Simulation summary

an adlayer of CuCp on Al/Cu-terminated η2-CuAl(001) (axes b < c < a), 1.48 nm² cell
functional: optB88-vdW//rev-vdW-DF2
remark: not checked against measurements
mean energy of formation per adsorbate from Cu(s), CH4(g) and H2(g) at 4.7 per nm²: 5.66 eV